DFT results

At the harmonic transition-state theory on r2SCAN+rVV10//rev-vdW-DF2 level, the elementary step CH<sub>3</sub>OH* + F* → CH<sub>3</sub>O* + HF* on Mo(111) (remark: the same calculation in rev-vdW-DF2 missed its lab check on barriers; a lower minimum lies just before the saddle) shows a lg(k<sub>f</sub>/s⁻¹) at 200 °C, site-normalised, unit coverages of 9.7, a lg(k<sub>f</sub>/s⁻¹) at 300 °C, site-normalised, unit coverages of 10.2 and a lg(k<sub>f</sub>/s⁻¹) at 400 °C, site-normalised, unit coverages of 10.5. At the ωB97X-D3(BJ) level, the reactant complex of the gas-phase reaction Hf(N(CH3)2)4 + cyclo[NHSiH2NHSiH2] → Hf(cyclo[NSiH2NHSiH2])(N(CH3)2)3 + HN(CH3)2 (singlet; second reactant: a molecular model of a silazane ring of two Si; surface modeled: silicon nitride) (remark: a structure keeps a stray imaginary mode) shows an entropy relative to the separated reactants at 298 K and 1 bar of -221.8 J/(mol K). According to r2SCAN ΔSCF on r2SCAN+rVV10 geometries, an O atom (bonded to H and C; donating an H bond to O) of intact adsorbed tBuCOOH on amorphous HfO<sub>2</sub> with a surface OH density of 6.7 nm⁻² (surface concentration Γ = 0.84 nm⁻²) (remark: not checked against measurements; one small patch, and a learned potential made the glass; at best metastable, as a reacted form is lower) has a core-level O 1s binding-energy shift (relative to O bonded to H and C in gaseous tBuCOOH) of -1.72 eV, an initial-state part of the O 1s shift (relative to O bonded to H and C in gaseous tBuCOOH) of 0.00 eV and a final-state (screening) part of the O 1s shift (relative to O bonded to H and C in gaseous tBuCOOH) of -1.72 eV. According to PBE0-D3(BJ)/SMD//B3LYP-D4 with no outer waters, the aqueous conversion of [Bi(C2H5NO2)(OH)(H2O)3]²⁺ (distorted pentagonal pyramidal, singlet, ligand bound by 2 carboxyl O, protonated at amine N) to [Bi(C2H5NO2)(OH)(H2O)3]²⁺ (square pyramidal, singlet, ligand bound by 1 carboxyl O, protonated at amine N) (ligand, in any protonation state: glycinate) (remark: not checked against measurements) has a ΔG°(25 °C) of 2.9 kJ mol⁻¹.